The reaction La(dmae)* + 2 F* → La vacancy + LaF2(dmae)(g) (dmae = 2-dimethylaminoethoxide) at a top La atom (originally bonded to 9 F) on LaF$_3$ (0001) (1.33 nm² slab cell) was studied in HSE06-D3(BJ)//r2SCAN+rVV10 (remark: not checked against measurements), where its desorption energy of the etch product equals 6.22 eV.